baddeleyite-type HfO2, interstitial H complexed with interstitial F, spin state with total moment 1 μB for defect charge -1 and 0 μB for defect charge -2, metastable form of the defect at charge -2 by DD-r²SCAN (remark: one charge is never the lowest (negative U); the pair isn't bound at some charges; such barriers missed their lab check, and real ones can be far lower) -> classical electron capture barrier at charge -1 from the configuration coordinate diagram 0.08 eV, Eb (Marcus), electron capture, q = -1 0.08 eV